DFT results

two-atom system of uncharged Si and Bi in free space, lowest electronic state found, classical scattering by the repulsive part of the potential, by centre-of-mass energy by scalar-relativistic ωB97M-V (remark: not checked against measurements) => momentum-transfer cross section at 100 eV 4.36 Å², momentum-transfer cross section at 300 eV 2.67 Å², momentum-transfer cross section at 1000 eV 1.42 Å², momentum-transfer cross section at 3000 eV 0.707 Å²
rutile PtO2 [P42/mnm], r2SCAN structure by PBEsol + Boltzmann transport with a constant relaxation time (remark: the same calculation in r2SCAN missed its lab check on Hall coefficients for a constant mean free path; it has a gap, or nearly one, in some functional, so may be no metal; the lattice has imaginary phonons at 295 K in one or more functionals; a component's sign depends on the scattering that is assumed) => ordinary Hall coefficient R$_0$ at 295 K in a weak field parallel to a (negative for electron-like carriers) -5.91 ×10⁻¹⁰ m³/C, low-field ordinary Hall coefficient R$_H$ at 295 K for B ∥ c -2.29 ×10⁻¹⁰ m³/C, direction-averaged initial slope dρ_H/dB of the ordinary Hall resistivity at 295 K (negative if electron-like) -4.71 ×10⁻¹⁰ m³/C
reaction Ir(C2H4)2(Cp)* + O* → Ir(C2H4)2* + cyclo[CH(O)CHCHCHCH]* on Ir(211) by rev-vdW-DF2 (remark: this method puts whole depositions too far uphill) => reaction energy relative to isolated adsorbed species, without coadsorbate interactions -1.17 eV
CH$_2$NH$_2$ on Mo(110) by rev-vdW-DF2 => smallest bond length between C of the adsorbate and Mo of the surface 2.28 Å, smallest bond length between N of the adsorbate and Mo of the surface 2.23 Å, longest C-H bond length in the adsorbate 1.13 Å, intra-adsorbate C–N bond length 1.49 Å, intra-adsorbate N–H bond length 1.02 Å